V6WGe in Pm-3 by r2SCAN+SOC => average DOS within approximately ±0.4 eV of the Fermi level 0.862 states/eV per atom
Se$_{6}$SnSr$_{5}$ in C2/m, (010) surface, 13.1 Å thick layer by HSE (remark: doubtful: it includes the strain energy of another functional's geometry) => γ$_{surf}$ 0.7 J m-2
Ga$_{8}$S$_{2}$Se$_{3}$Te$_{3}$ in Cm, neutral missing gallium atom (V$_{\mathrm{Ga}}$) (site 8 of 8), 32-atom supercell, elemental reference states by DFT-LDA (remark: doubtful: it includes the strain energy of another functional's geometry) => E$_{form}$ 2.4 eV
As$_{4}$GaIn$_{6}$P$_{3}$ in R3m by PBEsol+D3(BJ) (remark: doubtful: it includes the strain energy of another functional's geometry) => ΔH$_{f}$ -0.1 eV atom⁻¹
Al$_{2}$Cu$_{2}$Ni in R3m, substitutional gallium impurity at the aluminum site (Ga$_{\mathrm{Al}}$) (next to 6 Al and 6 Cu), 1 of 14 replaced by r2SCAN-L => average DOS within approximately ±0.4 eV of the Fermi level 0.490 states/eV per atom
TaPt in P4/nmm, Co substituting for Pt, 1 in 16 by GGA-PBEsol => substitution energy E$_{sub}$ 1.1 eV
intermetallic U2RuGa8 in P4/mmm, tetragonal, indium at the gallium position (site 2 of 3), 12.5% In doping by LDA (VWN) (remark: not the ground state) => average DOS within approximately ±0.4 eV of the Fermi level 1.276 states/eV per atom, electron spin polarization in an energy window around E$_{F}$ 34.96 %, net spin magnetization integrated over the cell 3.146 Bohr magnetons, largest local spin magnetic moment μ$_{spin}$ 1.493 Bohr magnetons
Au$_{3}$CuMg in C2/c, substitutional lithium impurity at the magnesium site (Li$_{\mathrm{Mg}}$), 1 of 6 replaced by OFR2 (remark: doubtful: it includes the strain energy of another functional's geometry) => substitution energy E$_{sub}$ 0.1 eV
zincblende AsIn, substitutional boron impurity at the indium site (B$_{\mathrm{In}}$), 1 of 16 replaced by SOGGA (remark: doubtful: it includes the strain energy of another functional's geometry) => substitution energy E$_{sub}$ 1.5 eV
HfNi$_{2}$Ru$_{4}$Sc$_{5}$ in I4/mmm by HSE => V/N 16 A^3/atom
Mn5Si3-type Si$_{3}$Y$_{5}$, substitutional copper impurity at the silicon site (Cu$_{\mathrm{Si}}$), 1 of 12 replaced by r²SCAN => average DOS within approximately ±0.4 eV of the Fermi level 0.649 states/eV per atom
MoSSe in Pmmn, atomically thin sheet, 2 ML by r2SCAN+D3(BJ) => ionization energy 5.5 eV